1. AlPS4 (aluminum thiophosphate) [P-42c, tetragonal]: r2SCAN+rVV10 modulus of elasticity in shear 11 GPa, Young's modulus of elasticity 28 GPa
2. MgHfZr4N6 [C2/m]: RPBE ΔE_H (RPBE) -0.23 eV
3. MgAl2O4 (magnesium aluminate) [R-3m, rhombohedral]: DFT-HSE06 theoretical direct gap E_g^dir 4.24 eV
4. spinel CuIn5S8: r2SCAN+rVV10 mass density 4.87 g/cm3, energy relative to competing phases -15 meV/atom, atomization energy per atom 3.75 eV per atom; vs measured: Cu0.5In2.5S4 (alloy, spinel, Fd-3m): density 4.85 g/cm³ (X-ray density)
5. SrSO4 (strontium sulfate) [P21/c, monoclinic], carriers: electrons: HSE06 with spin-orbit coupling where it matters, over all directions average electron effective mass 0.48 m_0
6. (100) ordered In0.5Al0.5P surface [Pmc21, orthorhombic]: r2SCAN+rVV10 surface energy γ 0.9 J/m^2
7. Sc4GeTe4 [P21/m, monoclinic]: r2SCAN+rVV10 Wulff-shape surface energy Σγ_hkl A_hkl/ΣA_hkl 0.46 J/m^2, percentage of total facet area from the dominant form in the equilibrium morphology 54 %, flatness of the Wulff construction 2.28, crystal elongation from the Wulff construction 1.19, sphericity of the equilibrium crystal shape 0.76, formation energy ΔE_f for a 5 nm crystallite -1.170 eV per atom
8. K4PbF6 [R-3c, rhombohedral]: DFT-r2SCAN electronic part of the relative permittivity at the r²SCAN level 2.23